DFT results

- InO₅PZn (space group Pnma): HSE highest zone-centre vibrational wavenumber from HSE06, excluding the LO shift 1162 cm^-1